{"compound": "single-layer WS₂ covered by Al₀.₇Si₀.₃O₁.₆₅", "method": "r2SCAN with hybrid band edges", "remark": "a learned potential made the glass; this method failed its lab check", "ΔEc (Al₀.₇Si₀.₃O₁.₆₅ relative to WS₂) [eV]": 1.896, "ΔEv (hole barrier) [eV]": 3.88}
{"compound": "Nb₃Si₂(110) grown on CsAgO(110)", "method": "r2SCAN+rVV10", "minimum interfacial distance [Å]": 1.88, "dipole potential step across the interface [eV]": 3.29}
{"compound": "Sr(111) coating on YB₂(10−11) (aluminium diboride structure)", "method": "r2SCAN+rVV10", "ideal work of separation [J m⁻²]": 1.40, "interfacial work of adhesion (bounded above by 2γ of the metal) [J m⁻²]": 0.86, "wetting angle θ [deg]": 0, "interface spacing [Å]": 2.65}
{"compound": "Si0.5Ge0.5/Si0.28125Ge0.65625Sn0.0625 on Si0.5Ge0.5(001)", "method": "HSE06 with spin–orbit coupling", "CBM of Si₀.₂₈₁₂₅Ge₀.₆₅₆₂₅Sn₀.₀₆₂₅ relative to Si₀.₅Ge₀.₅ [eV]": 0.094, "VBM of Si₀.₅Ge₀.₅ relative to Si₀.₂₈₁₂₅Ge₀.₆₅₆₂₅Sn₀.₀₆₂₅ [eV]": -0.373, "calculated bandgap of Si₀.₅Ge₀.₅ [eV]": 0.968, "calculated bandgap of Si₀.₂₈₁₂₅Ge₀.₆₅₆₂₅Sn₀.₀₆₂₅ [eV]": 0.689}
{"compound": "WSeTe/MoSSe vdW heterojunction", "method": "r2SCAN+rVV10", "binding energy per unit area [meV/Å^2]": 17.82, "interlayer separation [Å]": 3.778, "interlayer dipole step [eV]": -0.092}
{"compound": "Ti₃Pd in contact with ZrO₂", "method": "r2SCAN with HSE06 band edges", "remark": "a learned potential made the glass; doubtful", "Schottky barrier to the valence band [eV]": 4.127}
{"compound": "Si covered by Al₀.₅Si₀.₅O₀.₃₉N₀.₉₁", "method": "r2SCAN with hybrid band edges", "remark": "a learned potential made the glass; this method failed its lab check", "ΔEc (Al₀.₅Si₀.₅O₀.₃₉N₀.₉₁ relative to Si) [eV]": 1.437, "ΔEv (hole barrier) [eV]": 2.355}
{"compound": "largely disordered AuZr in contact with Al₂O₃, interfacial oxygen 7 nm⁻²", "method": "r2SCAN with HSE06 band edges", "remark": "a learned potential made the glass; doubtful", "Schottky barrier to the valence band [eV]": 4.485}
{"compound": "NiAl on Ga2AsSb(110)", "method": "r2SCAN with HSE06 band edges", "remark": "this method failed a lab check: a barrier's change between two contacts on one III–V crystal; this method failed a lab check: a barrier's change between two nitrides or other such compounds on Si or Ge", "Schottky barrier to the conduction band [eV]": 0.07, "Schottky barrier to the valence band [eV]": 0.34}
{"compound": "P substituting for Si at the Mo(110)/4H-SiC(0001) interface", "system": "1.22 x 10^14 cm^-2", "method": "HSE06", "remark": "the cell has a built-in field; a lone dopant may differ; an idealized interface; the same calculation in r2SCAN failed its lab check on Si and Ge", "ΦBn [eV]": 1.84, "Schottky barrier height for holes [eV]": 1.30}
{"compound": "TiB/AlAs(001) contact", "method": "r2SCAN", "interfacial energy [J m⁻²]": 1.39}
{"compound": "FePt(101) grown on IrO₂(101)", "method": "r2SCAN+rVV10", "ideal work of separation [J m⁻²]": 3.09, "minimum interfacial distance [Å]": 1.85, "contact potential difference Φ(FePt) − Φ(IrO₂) [eV]": -0.57}